DFT results

When P3NO9 in Cc is calculated with HSE06 hybrid DFT, the calculated minimum vertical gap between the valence and conduction bands is 4.22 eV, the ρ$_{calc}$ is 2.51 g cm⁻³ and the energy relative to competing phases is 49 meV/atom.

When BeAlBO₄ in Pnma is calculated with r2SCAN meta-GGA, the bulk modulus B is 246 GPa.

We ran r2SCAN+U on IrMn$_{2}$O$_{6}$ in C2/m, no. 12 and found that its calculated band gap is 0.00 eV.

When AgGaSTe in Cc, no. 9 is calculated with r2SCAN+rVV10, the total magnetic moment per atom is 0.00 Bohr magnetons per atom.

We ran r2SCAN+rVV10 on O$_{7}$RuV$_{2}$ in Imma, no. 74 and found that its ρ$_{calc}$ is 3.60 g cm⁻³, its energy relative to competing phases is 160 meV/atom and its cohesive energy per atom is 5.62 eV/atom.

When AlAsBeTe in Pmn2$_{1}$, no. 31 is calculated with HSE06 hybrid DFT, the calculated band gap is 2.28 eV.

When Bi in R$\bar{3}$, no. 148 is calculated with r2SCAN+rVV10, the total magnetic moment per atom is 0.00 Bohr magnetons per atom.

When As$_{2}$Mn$_{2}$Ni in P$\bar{4}$m2, no. 115 is calculated with r2SCAN meta-GGA, the mean atomic volume is 15.8 Å3/atom.

When Sn3O5Te in P-1 is calculated with r2SCAN+rVV10, the E$_{form}$ is -1.63 eV/atom.

We ran r2SCAN meta-GGA on O$_{5}$PdRu$_{2}$ in Pmn2$_{1}$, no. 31 and found that its highest magnetic moment on any atom is 0.88 μ_B, its μ_0M_s is 0.00 T and its magnitude of the spin polarization at the Fermi level is 0.00 %.

When Sr3Co2O6 in Ccce is calculated with PBEsol+DMFT at 600 K, the magnetic-ion share of the DOS at whichever edge of that gap has the smaller share is 56 %.

When O$_{6}$Ti$_{2}$W in P2$_{1}$/c, no. 14 is calculated with r2SCAN+U, the mean atomic volume is 10.9 Å3/atom.

We ran r2SCAN meta-GGA on N$_{3}$Nb$_{2}$Sc in Fddd, no. 70 (non-spin-polarized) and found that its ρ$_{calc}$ is 6.96 g cm⁻³, its cohesive energy per atom is 6.76 eV/atom and its Fermi-level density of states is 0.339 per eV per atom.

We ran HSE06 hybrid DFT on Fe$_{2}$InIrO$_{6}$ in P$\bar{3}$m1, no. 164 and found that its calculated minimum vertical gap between the valence and conduction bands is 1.28 eV.

We ran r2SCAN meta-GGA on BeMgO$_{3}$Zn in Cc, no. 9 and found that its calculated minimum vertical gap between the valence and conduction bands is 3.68 eV.

When FeO$_{4}$RbSi in P2$_{1}$/c, no. 14 is calculated with r2SCAN+U, the highest magnetic moment on any atom is 3.79 μ_B, the μ_0M_s is 0.00 T and the energy gain of the FM state over the most stable alternative spin configuration is -9 meV per magnetic atom.